Formula  Symmetry  System  Functional  Remark  Result
Cr2FeNi3  P4/mmm, tetragonal  -  PBEsol+DMFT  -  maximum long-time d-shell magnetic moment in the paramagnetic phase 1.988 Bohr magnetons; maximum equal-time d-shell moment 2.447 Bohr magnetons
CoW  Pm-3m, cubic  fixed CoFe cell  PBEsol+DMFT  -  maximum long-time d-shell magnetic moment in the paramagnetic phase 0.328 Bohr magnetons; maximum equal-time d-shell moment 1.442 Bohr magnetons; quasiparticle mass renormalization 1.337
Nb2Pt2S6TeSe  Cm  -  PBEsol+DMFT  -  maximum long-time d-shell magnetic moment in the paramagnetic phase 0.157 Bohr magnetons; maximum equal-time d-shell moment 1.683 Bohr magnetons; quasiparticle mass renormalization 1.074
CoMn  P4/mmm, tetragonal  fixed IrMn cell  PBEsol+DMFT  -  maximum long-time d-shell magnetic moment in the paramagnetic phase 3.303 Bohr magnetons; maximum equal-time d-shell moment 3.526 Bohr magnetons
Hf3Nb3Ru4Ir2  P4/mmm, tetragonal  -  PBEsol+DMFT  -  maximum long-time d-shell magnetic moment in the paramagnetic phase 0.173 Bohr magnetons; maximum equal-time d-shell moment 1.729 Bohr magnetons; quasiparticle mass renormalization 1.148
Ni5S  P-1  on the lattice of Pd5S  PBEsol+DMFT  doubtful: the cells may differ in a second way, such as a distortion that only some of them made, so their differences needn't come from the stated change  maximum long-time d-shell magnetic moment in the paramagnetic phase 0.662 Bohr magnetons; maximum equal-time d-shell moment 1.049 Bohr magnetons; quasiparticle mass renormalization 3.199
BaSrCo4P8  P4/mmm  +1% biaxial strain in the (001) plane  PBEsol+DMFT  -  maximum long-time d-shell magnetic moment in the paramagnetic phase 0.187 Bohr magnetons; maximum equal-time d-shell moment 1.361 Bohr magnetons; quasiparticle mass renormalization 1.286
V2Ti2O7  Fd-3m  -  PBEsol+DMFT  -  maximum long-time d-shell magnetic moment in the paramagnetic phase 2.004 Bohr magnetons; maximum equal-time d-shell moment 2.177 Bohr magnetons